{"formula": "F-covered AlN(0001) (3 F per 4 topmost Al)", "case": "Al atom (bonded to 3 C, and to F of the surface) of intact adsorbed AlMe3, coverage 1.00 per nm²", "xc": "PBEsol ΔSCF on r²SCAN+rVV10 geometries", "remark": "its lab check passed, but had no case like this; the slab has an unscreened polarization field; the slab's own field lowers the top's lines by roughly 0.55 eV against the substrate's; a bond of the surface opens", "Al 2p3/2 core-level shift with respect to the substrate line [eV]": 0.73}
{"formula": "slab of Pca2_1 Hf0.5Zr0.5O2(111) in contact on both sides with the (111) surface of short-circuited iridium electrodes", "case": "6 cation planes thick, ordered alloy, fcc Ir strained to fit the film, abrupt single-domain model, polarization counted from cubic fluorite, with 1/2 N added for each outermost cation at its top interface, polarized away from the top interface", "xc": "PBEsol with a finer k-mesh on r²SCAN+rVV10 geometries", "remark": "not checked against measurements; includes any change in the interface's reconstruction", "ΔE vs. the stoichiometric interface (ref. N2, 0 K, uncorrected) [eV per N added]": 0.28}
{"formula": "amorphous 10:1:1 indium-gallium-zinc oxide", "case": "In atom (bonded to 5 O; 3.58 Å from the defect) at an O vacancy (charge +2; the missing O was bonded to 2 In and 1 Zn; nearest metals Zn at 2.2 Å, In at 2.3 Å, In at 2.9 Å, Ga at 3.0 Å and In at 3.6 Å)", "xc": "r²SCAN", "remark": "such values missed their lab check, which had only other elements; a learned potential made the glass", "¹¹⁵In NMR quadrupolar coupling parameter C_Q [MHz]": -167, "asymmetry parameter η of the electric field gradient tensor": 0.54}
{"formula": "bare GaN (10-10) substrate", "case": "surface Ga atom (bonded to 3 N, and to N of the adsorbate; level with the adsorbate-free surface's top heavy atom) beside intact adsorbed SiMe3(NMe2), coverage 1.01 per nm²", "xc": "HSE06 ΔSCF on r²SCAN+rVV10 geometries", "remark": "its lab check passed, but had no case like this; its calibration, in a metal, may not carry over; at best metastable, as a reacted form is lower", "binding energy E_b of the gallium 2p3/2 level with respect to the vacuum level of the surface without adsorbates (calibrated to one measured line) [eV]": 1121.83}